Computed values

HfTi2N3 [C2/m], -1.5% biaxial strain in the (001) plane by PET-OMat-S (machine-learned potential) -> atomic volume 10 Å^3/atom
PdCoB2 [Pmn21], on the lattice of FeCoB2 by GGA-PBE -> ⟨dNN⟩ 1.926 Å, average Pd-site bond length (7 nearest neighbors) 2.238 Å
TaNbO₅ [Pm, No. 6], pressure: 1.5 GPa by r²SCAN -> a 3.832 Å, b-axis lattice constant 3.850 Å, c-axis length 6.780 Å, density ρ 6.107 g/cm^3, ⟨dNN⟩ 1.920 Å, shortest Ta nearest-neighbour distance 1.925 Å
TbMnGe [Pnma, No. 62] by GGA-PBE -> a 7.061 Å, b-axis lattice constant 4.170 Å, c-axis length 7.956 Å